Computed values

HoTiGe (space group P4/nmm) by LDA => density 8.15 g/cm³, energy above competing phases -16 meV/atom, states at Fermi level 0.97 per eV per atom
La₃Pd₄Al₇ (space group C2/m), (112) face by r2SCAN+rVV10 => surface energy 1.28 J/m2
K₂MgTe₂ (space group Ibam) by r2SCAN+rVV10 => shear modulus 8 GPa, Young's modulus 21 GPa
Sr₂Cu₆As₅ (space group I4/mmm), (107) face by RPBE => adsorption energy of O by RPBE 0.35 eV